Crystal  Space group  System  Method  Remark  Result
amorphous In-Zn oxide (In:Zn = 1:3)  -  O atom (of a hydroxyl; neighbours Zn at 2.06 Å (which has 4 O), Zn at 2.07 Å (4 O), Zn at 2.12 Å (4 O); H at 0.972 Å; 0.97 Å from the defect) at interstitial H (charge +1; as a hydroxyl; nearest metals Zn at 2.3 Å, Zn at 2.4 Å, Zn at 2.5 Å, Zn at 2.8 Å and In at 3.3 Å)  r²SCAN  not checked against measurements; a learned potential made the glass; includes a lasting rearrangement of the glass; without the cell's charged background, about 0.2 eV higher per unit of positive charge; with the core hole its sign may differ  initial-state O 1s core-level binding energy shift relative to the O average in the defect-free film 0.61 eV; initial-state contribution to the O 1s binding energy shift, referenced to the same atom with no defect present 1.08 eV
the gas-phase ion-pair formation e⁻ + Pt(CO)3(py) → Pt(CO)3⁻ + pyridine⁺ + e⁻  -  py: pyridine  B2GP-PLYP-D3(BJ)//ωB97X-D3(BJ)  not checked against measurements  thermodynamic threshold energy at 0 K 8.26 eV
dangling bond on an O atom bonded to two Hf, near the interface between amorphous HfO2 and 1L MoS2  -  d_int = 1.5 Å (in a-HfO2, from interface #2)  HSE06+D3(BJ)  one site in one model; shallow levels aren't counted  lowest-energy charge state when the Fermi level lies at the monolayer MoS2 valence-band edge 1 e; most stable charge state for E_F at the CBM of single-layer MoS2 -1 e
gaseous Zn(allyl)2  -  name: bis(allyl)zinc  binary-encounter-Bethe (BEB) theory on G0W0 levels//ωB97X-D3(BJ)  this method missed its lab check  peak electron-impact total ionization cross section (TICS) 19.5 Å²
Al(acac)(CH3)2(a) = Al(acac)(CH3)(a) + CH3(a) on Rh(100)  -  acac: acetylacetonate  rev-vdW-DF2  this method missed its lab check  activation barrier relative to the adsorbed reactant 0.07 eV; energy of the activated complex relative to the reactant in the gas phase -2.31 eV
bare (0001)-oriented β-Si3N4 surface  -  O atom (bonded to C and Si, and to Si of the surface; O-C 1.49 Å, O-Si 1.85 Å, O-surface Si 1.75 Å) of intact adsorbed Si(OEt)4, θ = 0.67 nm⁻²  r2SCAN ΔSCF on r2SCAN+rVV10 geometries  not checked against measurements; the surface is metastable, as it has a lower form; partly dissociated, with a bond stretched by over 18%  O 1s binding energy shift vs. O bound to C and Si in gaseous Si(OEt)4 1.61 eV; initial-state part of the O 1s shift (relative to O bonded to C and Si in gaseous Si(OEt)4) 3.11 eV; final-state (screening) part of the O 1s shift (relative to O bonded to C and Si in gaseous Si(OEt)4) -1.50 eV
cubic PtAl2  Fm-3m, No. 225  chlorine in an interstitial position, kick-out configuration with Cl on the Pt site, in equilibrium with 1 bar Cl2, provided no compound precipitates  r²SCAN  not checked against measurements; the lowest interstitial has a host atom off its site, which may take a high barrier to reach; in the undisturbed crystal it would dissolve less, bind to vacancies much more strongly and perhaps move faster  log10 of the chlorine solubility (atoms per host atom) at 100 °C -9.1; log10 of the chlorine solubility (atoms per host atom) at 400 °C -6.6; log10 of the chlorine solubility (atoms per host atom) at 800 °C -5.3
oxygen vacancy near the interface of (1-100)-oriented GaN with SiO2  -  layer: amorphous SiO2, distance from interface 1: 2.3 Å, bonded atoms: 2 Si  HSE06  one site in one model  integrated spin density in charge state 0 0.00 μ_B; d_min(Si–Si) across the vacancy, q = 0 2.47 Å